Simulation summary

Task: estimate the HSE06 on r2SCAN geometries result for an O atom (bonded to 2 In and 1 Zn; 3.45 Å from the defect) at interstitial H (charge +1; as a hydroxyl; nearest metals In at 2.5 Å, In at 2.7 Å, In at 2.7 Å, Ga at 2.7 Å and Ga at 2.8 Å) in amorphous InGaZnO4 (remark: such values missed their lab check; a learned potential made the glass).
Answer: quadrupole coupling C_Q of ¹⁷O 5.92 MHz